{"formula": "Nb4Mo3Co2", "sg": "P-3m1", "xc": "DFT-PBEsol", "lowest optical phonon frequency at Γ (imaginary shown as negative) [cm⁻¹]": 104.7}